DFT results

According to HSE06 ΔSCF, the mean line of the regular Ga atoms inside the β-Ga2O3 in a stack of β-Ga₂O₃(010) capped with amorphous SiO₂ (remark: one small model of the interface) has a difference of the Ga 2p binding energy from that of gaseous GaCl3 (the solid's counted from the valence band maximum of β-Ga2O3, and the gas's from the vacuum level) of -11.57 eV.

According to PBEsol ΔSCF on HSE06 geometries, the mean line of the regular Ga atoms inside the amorphous InGaZnO4 in a stack of amorphous SiO₂ on an amorphous InGaZnO₄ substrate (structural model 2) (remark: one small model of the interface) has a solid-minus-gas difference in gallium 2p binding energy, taken from the top of the valence band of amorphous InGaZnO₄ for the solid and from the vacuum level for GaCl₃ gas of -10.15 eV.